aluminum telluride (Al2Te3) [Cmc2_1, orthorhombic], (100) surface plane
functional: r²SCAN
ionization potential: 6.15 eV